formula, space group, case, functional, remark, result
Ge2SSe, P21/m, -, LDA, -, hole mass (harmonic mean over directions) 0.352 m_e
YScAl4N6, Cm, -, LDA, -, hole mass (harmonic mean over directions) 0.474 m_e
tetragonal InGaBi2, No. 115, "(001) facet, 9.5 Å thick film", PBE+D4, "doubtful: the k-mesh, or the interpolation on it, may be too coarse", density of states within about 0.2 eV of the Fermi level 0.307 states/eV per atom
CaGe2, P63mc, "(10-10) surface, 10.4 Å film", SevenNet-0 (machine-learned potential), -, surface energy 0.64 J/m²
orthorhombic VWCo2Si2, No. 26, "substitutional Ni on the Co site (12-fold site), dopant: Ni, 12.5%", PBEsol, -, density of states within about 0.4 eV of the Fermi level 0.703 states/eV per atom
rock-salt rubidium chloride, -, "(001) facet, 6.5 Å thick film", PBEsol, -, ionization potential 6.04 eV
orthorhombic ZrPtSi2, No. 26, "neutral Zr vacancy, 32-atom supercell", PBE, -, density of states within about 0.4 eV of the Fermi level 0.444 states/eV per atom
orthorhombic Ag6LiInS4, No. 23, -, PBEsol, -, volume 22.6 Å³ per atom
monoclinic SnPtS4, No. 12, "2D sheet, thickness of 2 layers", HSE06, -, ionization potential 6.67 eV
cubic Cd4TeSe3, No. 221, -, PBEsol, -, formation energy -0.39 eV per atom
monoclinic Bi4SSe5, No. 12, -, PET-OMat-S+D3(BJ) (machine-learned potential), -, bulk modulus 36 GPa
monoclinic YScIn2Al8N12, No. 8, -, PBE, -, mean distance from Sc to its 4 nearest neighbours 2.154 Å; mean distance from Y to its 4 nearest neighbours 2.268 Å
orthorhombic NbWMo, No. 42, -, LDA, -, lattice constant a 3.159 Å; lattice constant b 4.487 Å; lattice constant c 13.40 Å; density 13.03 g/cm³; mean distance to the nearest neighbour 2.701 Å; shortest distance between two atoms 2.679 Å
orthorhombic TiPdSi2, No. 31, "(100) facet, 7.8 Å thick film", PBE, -, density of states within about 0.2 eV of the Fermi level 0.555 states/eV per atom
cubic MgO (magnesia), No. 225, "(110) facet, 7.5 Å thick film", PBE, -, mean distance to the nearest neighbour 2.053 Å; distance between the film's outermost nuclei 5.919 Å; shortest distance between two atoms 2.024 Å
chalcopyrite BeSnP2, -, "(110) facet, 9.5 Å thick film", r2SCAN+D3(BJ), -, ionization potential 5.45 eV